Calculated properties

otherwise H-covered Si(110), band of the bend of SiH bonded to Ge and two Si (mixed with the bend of SiH bonded to three Si; 3 modes per cell) at the reacting site before the step SiH2Cl2(g) → SiHCl2* + H* (at two bonded surface atoms (bare Ge and bare Ge)), 1.3 nm² cell
functional: PBEsol
remark: not checked against measurements
integrated IR absorption intensity per cell, polarised along the surface normal: 1.9 km/mol

α-cristobalite SiO2(101) with 4.9 single silanols per nm², band of the Si-O stretch of OH bonded to Hf and Si (mixed with the motion of the slab's own bonds; one mode per cell) at the reacting site after the step O-H* + Hf(OMe)4 → O-Hf(OMe)3* + MeOH, 1.6 nm² cell
functional: r2SCAN+rVV10
remark: not checked against measurements; the product may have lower forms
integrated IR absorption intensity per cell, polarised along the surface normal: 54 km/mol